Crystal & Space group & Case & Functional & Remark & ¹³C isotropic hyperfine parameter a_iso [MHz] & Axial component b of the carbon-13 hyperfine tensor (A∥ = a + 2b) [MHz] & Voronoi spin population of the atom [electrons] \\
\hline
4H-SiC & P63mc & interstitial O next to interstitial O, 4H polytype, charge -1, spin 1/2, about C1 symmetry, nucleus: C with 4 Si at 1.87 to 1.92 Å, 4.56 Å from the atom with the most spin & DD-PBE0 on HSE06 geometries & this charge is never the stable one & 19.9 & 6.72 & 0.062 \\